First-principles data

With G0W0 with spin-orbit coupling, we obtain for Rb₂WO₈ (space group P2₁/c) a calculated band gap of 5.5 eV.